Calculated properties

1. acetic acid (CH3COOH) on pristine NiO(100), coverage 0.73 per nm², reacted: split into C2H3O2 (on Ni) and H (on O), 1 O-H bond opened: RPBE-D3//r2SCAN+rVV10 (remark: not checked against measurements; no Hubbard U; other products may be lower) energy of reactive adsorption from the gas phase, negative for exothermic adsorption -1.03 eV